## SnGeSeS, sheet
r²SCAN+rVV10 results
remark: doubtful: it includes the strain energy of another functional's geometry
energy of mixing from SnGeSe2 and SnGeS2 as such sheets: 20.10 meV/atom